Calculated properties

DFT (LDA) run on cubic Li2S, (111) face, d_slab = 6.6 Å finished: electron affinity χ = 1.43 eV